We ran DFT (PBEsol) on Sr2ZnPAs [Cmc21] and found that its transverse speed of sound in a polycrystal is 2.591 km/s and its elastic Debye temperature is 291.4 K.

We ran DFT (PBEsol) on Y2TiAlC [P4/mmm, tetragonal] and found that its transverse speed of sound in a polycrystal is 4.069 km/s and its elastic Debye temperature is 496.3 K.

When Sn2GeSi5 [Pmm2, orthorhombic] is calculated with HISS, the transverse speed of sound in a polycrystal is 3.798 km/s and the elastic Debye temperature is 437.7 K.

When Ta3Ag2Au [C2/m, monoclinic] is calculated with PET-OMat-S (machine-learned potential), the transverse speed of sound in a polycrystal is 1.916 km/s and the elastic Debye temperature is 246.6 K.

We ran DFT (PBEsol) on ZrTi3S8 [P1, triclinic] and found that its transverse speed of sound in a polycrystal is 3.246 km/s and its elastic Debye temperature is 412.1 K.

When Mg2CrSO8 [Amm2] is calculated with DFT (PBEsol), the transverse speed of sound in a polycrystal is 3.823 km/s and the elastic Debye temperature is 556.9 K.

When Fe2CoIr6 [P-31m, trigonal] is calculated with SevenNet-l3i5 (machine-learned potential), the transverse speed of sound in a polycrystal is 2.484 km/s and the elastic Debye temperature is 346.7 K.

We ran PET-OMat-S (machine-learned potential) on CuAg3In2 [P1, triclinic] and found that its transverse speed of sound in a polycrystal is 1.361 km/s and its elastic Debye temperature is 173.2 K.

We ran DFT (PBEsol) on Cd2HgZnTe4 [Cm, monoclinic] and found that its transverse speed of sound in a polycrystal is 1.580 km/s and its elastic Debye temperature is 165.3 K.

When Pb3Zn2SeSTe3 [Cm, monoclinic] is calculated with DFT (r2SCAN), the transverse speed of sound in a polycrystal is 1.302 km/s and the elastic Debye temperature is 136.2 K.

We ran PET-MAD-S 1.6 (machine-learned potential) on Mg2Cd2Hg2Te3S3 [C2, monoclinic] and found that its transverse speed of sound in a polycrystal is 1.684 km/s and its elastic Debye temperature is 182.7 K.

We ran DFT (PBEsol) on FeNi5 [P-6m2, hexagonal] and found that its transverse speed of sound in a polycrystal is 3.158 km/s and its elastic Debye temperature is 480.4 K.

We ran DFT (PBEsol) on Sc2MoN4 [Fddd, orthorhombic] and found that its transverse speed of sound in a polycrystal is 3.561 km/s and its elastic Debye temperature is 511.3 K.

We ran PET-MAD-S 1.6 (machine-learned potential) on Ti2TaNbGe4As4 [I4mm] and found that its transverse speed of sound in a polycrystal is 3.135 km/s and its elastic Debye temperature is 403.0 K.

We ran Stillinger-Weber (force field) on Zn3HgS2Se2 [C2, monoclinic] and found that its transverse speed of sound in a polycrystal is 2.327 km/s and its elastic Debye temperature is 274.4 K.

We ran PET-OMAD-S (machine-learned potential) on MgCd3As8 [C222, orthorhombic] and found that its transverse speed of sound in a polycrystal is 1.775 km/s and its elastic Debye temperature is 203.6 K.